Within MACE-MPA-0 (machine-learned potential), a Pd-on-Au substitution in Au2Cu (I4/mmm) (1 in 18) is found to have a substitution energy of -0.31 eV. A Ga-on-Cd substitution (next to 3 S and 1 Se) in Cd6S4SeTe (P1) (1 in 24) was studied in r2SCAN+D4, where its substitution energy equals 1.07 eV. Within SG4, a Ti-on-Ta substitution (site 1 of 2) in ordered Ta2W2.5Mo0.5 (P4/mmm) (1 in 16) (remark: doubtful: it includes the strain energy of another functional's geometry) is found to have a substitution energy of 0.36 eV. Within r2SCAN+rVV10+SOC, a Pb-on-Zr substitution in Y3Zr3TaN8 (R-3m) (1 in 12) is found to have a substitution energy of 7.12 eV. A Br-on-Cl substitution in a sheet of LiO2Cl (1 in 8) was studied in MS2 (remark: doubtful: it includes the strain energy of another functional's geometry), where its substitution energy equals 0.02 eV. A Li-on-Au substitution in Y3Ru2Au (P4/mmm) (1 in 4) was studied in PBEsol, where its substitution energy equals 1.41 eV. An Ag-on-Pt substitution (next to 12 Pt) in Ru2Pt3 (R-3m) (1 in 21) was studied in HSE06 (remark: doubtful: it includes the strain energy of another functional's geometry), where its substitution energy equals 0.29 eV. Within r2SCAN, a Sr-on-La substitution in LaAuSi (P-6m2) (1 in 8) is found to have a substitution energy of 0.70 eV. A Se-on-C substitution in monoclinic Ag2CO3 (1 in 6) was studied in BEEF-vdW (remark: doubtful: it includes the strain energy of another functional's geometry), where its substitution energy equals 1.97 eV. An I-on-Se substitution (site 2 of 2) in Pb6SSe2Te3 (P3m1) (1 in 8) was studied in LDA (remark: doubtful: it includes the strain energy of another functional's geometry), where its substitution energy equals -0.10 eV. Within PET-OMAD-S (machine-learned potential), a Ga-on-Sn substitution in Au3SnSb2 (I4/mmm) (1 in 5) is found to have a substitution energy of 0.13 eV. A N-on-P substitution (site 3 of 3) in In5AlP3As3 (P1) (1 in 6) was studied in HSE06 (remark: doubtful: it includes the strain energy of another functional's geometry), where its substitution energy equals 1.18 eV. A P-on-O substitution (site 3 of 4) in Ba2ZnO3 (C2/c) (1 in 12) was studied in PBEsol, where its substitution energy equals 5.11 eV. A Cu-on-Mg substitution in ordered SrMg0.5Zn0.5 (R3m) (1 in 7) was studied in HSE06, where its substitution energy equals -0.19 eV. An In-on-Ga substitution (site 4 of 4) in Ga4Al2P3Sb3 (P3m1) (1 in 12) was studied in r2SCAN+D3(BJ), where its substitution energy equals -0.11 eV. Within HSE06, a Br-on-Te substitution in Cu2HgSnTe4 (I-42m) (1 in 16) is found to have a substitution energy of 0.27 eV. Zn substituting for Ru in Ca2Ru2O7 (I41/amd) (1 in 8) was studied in BEEF-vdW, where its substitution energy equals 1.30 eV. Within PBEsol, a Si-on-Sb substitution (site 3 of 4) in InAl5As2Sb4 (P3m1) (1 in 12) (remark: doubtful) is found to have a substitution energy of 0.80 eV. Within PET-OMAD-S (machine-learned potential), a Ta-on-Zr substitution (13-fold site) in Zr6RuBi2 (P31m) (1 in 18) is found to have a substitution energy of 1.41 eV. Within r2SCAN+D3(BJ), a Sb-on-Mo substitution (site 2 of 2) in TiMo2S6 (Cm) (1 in 6) is found to have a substitution energy of 4.08 eV. A Cr-on-Ti substitution in H-phase Ti2AlC (1 in 16) was studied in PBEsol, where its substitution energy equals 1.10 eV. Within PBEsol, a Sn-on-Nb substitution (4-fold site) in Nb3Si2 (P4/mbm) (1 in 18) is found to have a substitution energy of 1.76 eV. Within r2SCAN+D3(BJ), a Zr-on-Ta substitution (site 1 of 2) in Ta3V2CN4 (P-6m2) (1 in 12) is found to have a substitution energy of 0.34 eV. Within r2SCAN, a Ni-on-Cu substitution in La3Cu2Zn7 (C2/m) (1 in 6) (remark: doubtful: it includes the strain energy of another functional's geometry) is found to have a substitution energy of -0.08 eV. Within r2SCAN, Au substituting for Pd in ScZr2PdCu2Al3 (Amm2) (1 in 4) is found to have a substitution energy of 0.49 eV. Na substituting for Bi in Ba2BiTaO6 (R-3) (1 in 4) was studied in r2SCAN (remark: doubtful), where its substitution energy equals 0.32 eV. An I-on-Te substitution in Cu3NiTe4 (P-43m) (1 in 16) was studied in AM05 (remark: doubtful: it includes the strain energy of another functional's geometry), where its substitution energy equals -0.20 eV. As substituting for Te (next to 2 Cd and 2 Mg) in MgCd3Te4 (Amm2) (1 in 16) was studied in PBEsol, where its substitution energy equals 1.67 eV. An Al-on-Ge substitution in Ti2Ge (I4/mcm) (1 in 8) was studied in HSE06, where its substitution energy equals 1.14 eV. Within r2SCAN, a Sn-on-Ga substitution (site 2 of 6) in a sheet of Ga6Te5Se (1 in 18) (remark: doubtful) is found to have a substitution energy of 1.22 eV. A Zr-on-Pd substitution (site 3 of 3) in vysotskite (PdS) (P42/m) (1 in 16) was studied in vdW-DF-cx (remark: doubtful: it includes the strain energy of another functional's geometry), where its substitution energy equals -2.52 eV. A Sn-on-Sb substitution in Hf4SbAs2P (P-6m2) (1 in 4) was studied in rev-vdW-DF2 (remark: doubtful: it includes the strain energy of another functional's geometry), where its substitution energy equals 0.62 eV.